{"compound": "ScTaIr2", "space_group": "I4/mmm", "method": "DFT (PBE)", "total magnetic moment per atom [μ_B/atom]": 0.00}
{"compound": "Ca3Sc5N7", "space_group": "R3m", "method": "r2SCAN meta-GGA", "total magnetic moment per atom [μ_B/atom]": 0.00}
{"compound": "Hg2Ge2B4O11", "space_group": "P1", "method": "DFT (PBE)", "total magnetic moment per atom [μ_B/atom]": 0.00}
{"compound": "NaLi3Mg(CO3)3", "space_group": "Pm", "method": "HSE06 hybrid DFT", "total magnetic moment per atom [μ_B/atom]": 0.00}
{"compound": "Eu2H2O", "space_group": "P-3m1", "method": "r2SCAN meta-GGA", "total magnetic moment per atom [μ_B/atom]": 2.80}
{"compound": "TiVC2", "space_group": "P63/mmc", "method": "r2SCAN meta-GGA", "total magnetic moment per atom [μ_B/atom]": 0.15}
{"compound": "Li2Hg2S3", "space_group": "Fmm2", "method": "r2SCAN meta-GGA", "total magnetic moment per atom [μ_B/atom]": 0.00}
{"compound": "SrCa2CdPb2", "space_group": "P-3m1", "method": "r2SCAN meta-GGA", "total magnetic moment per atom [μ_B/atom]": 0.00}
{"compound": "CaN", "space_group": "C2/m", "method": "r2SCAN meta-GGA", "total magnetic moment per atom [μ_B/atom]": 0.00}
{"compound": "NaPb3Se4", "space_group": "Pm-3m", "method": "r2SCAN meta-GGA", "total magnetic moment per atom [μ_B/atom]": 0.00}
{"compound": "Cs2Au2ICl5", "space_group": "I4mm", "method": "r2SCAN+rVV10", "total magnetic moment per atom [μ_B/atom]": 0.00}
{"compound": "NaMgBO3", "space_group": "C2/c", "method": "HSE06 hybrid DFT", "total magnetic moment per atom [μ_B/atom]": 0.00}
{"compound": "MnFeF6", "space_group": "P-3", "method": "r2SCAN+U", "total magnetic moment per atom [μ_B/atom]": 0.29}
{"compound": "CuZn2GaS4", "space_group": "I-4", "method": "r2SCAN meta-GGA", "total magnetic moment per atom [μ_B/atom]": 0.00}
{"compound": "Pb3W2Tc2O13", "space_group": "P1", "method": "r2SCAN+U", "total magnetic moment per atom [μ_B/atom]": 0.00}
{"compound": "YOs2B3", "space_group": "Cmcm", "method": "r2SCAN meta-GGA", "total magnetic moment per atom [μ_B/atom]": 0.00}
{"compound": "Ba2YAlSe5", "space_group": "Cmc2_1", "method": "r2SCAN+rVV10", "total magnetic moment per atom [μ_B/atom]": 0.00}
{"compound": "Cu2FeVO4", "space_group": "P2_1/m", "method": "r2SCAN meta-GGA", "total magnetic moment per atom [μ_B/atom]": 0.00}
{"compound": "Ca2MgWO6", "space_group": "P21/c", "method": "DFT (PBE)", "total magnetic moment per atom [μ_B/atom]": 0.00}
{"compound": "LaAgAs2", "space_group": "Imm2", "method": "r2SCAN+rVV10", "total magnetic moment per atom [μ_B/atom]": 0.00}
{"compound": "Gd2LuAlS6", "space_group": "P21/c", "method": "r2SCAN meta-GGA", "total magnetic moment per atom [μ_B/atom]": 0.00}
{"compound": "LiHgVO4", "space_group": "Imma", "method": "r2SCAN meta-GGA", "total magnetic moment per atom [μ_B/atom]": 0.00}
{"compound": "GdAu4In", "space_group": "F-43m", "method": "r2SCAN meta-GGA", "remark": "the magnetic order is undecided", "total magnetic moment per atom [μ_B/atom]": 0.00}
{"compound": "Co3ZnSn2", "space_group": "P6/mmm", "method": "r2SCAN meta-GGA", "total magnetic moment per atom [μ_B/atom]": 0.73}
{"compound": "Pd2MnIn", "space_group": "I4/mmm", "method": "DFT (PBE)", "total magnetic moment per atom [μ_B/atom]": 0.00}
{"compound": "Ni2PbSb", "space_group": "P-6m2", "method": "r2SCAN meta-GGA", "total magnetic moment per atom [μ_B/atom]": 0.00}
{"compound": "CrVS3", "space_group": "R-3", "method": "r2SCAN+rVV10", "total magnetic moment per atom [μ_B/atom]": 0.00}
{"compound": "CsEu2Nb3O10", "space_group": "P4/mmm", "method": "r2SCAN meta-GGA", "remark": "the magnetic order is undecided", "total magnetic moment per atom [μ_B/atom]": 0.85}
{"compound": "LuTaO4", "space_group": "P2_1", "method": "DFT (PBEsol)", "total magnetic moment per atom [μ_B/atom]": 0.00}
{"compound": "CuAlS2", "space_group": "Pna21", "method": "r2SCAN meta-GGA", "total magnetic moment per atom [μ_B/atom]": 0.00}
{"compound": "GdLuAu2Si2", "space_group": "P-6m2", "method": "r2SCAN meta-GGA", "total magnetic moment per atom [μ_B/atom]": 0.00}
{"compound": "CuGaO(PO4)", "space_group": "C2/c", "method": "r2SCANh", "total magnetic moment per atom [μ_B/atom]": 0.00}